Calculated properties

Cd2Mg3S2Te3 [R3m, #160], +2% isotropic strain within the (0001) plane; AM05 (remark: without LO-TO splitting); maximum zone-center phonon frequency (no LO-TO splitting) 303 1/cm